{"formula": "monoclinic Sr₄Ca₃Zn₂", "sg": "C2/m, #12", "xc": "SevenNet-l3i5 (machine-learned potential)", "remark": "doubtful: it relaxed to a cell whose proportions differ from the given one's by over 8%", "formation energy from the elements [eV atom⁻¹]": -0.10}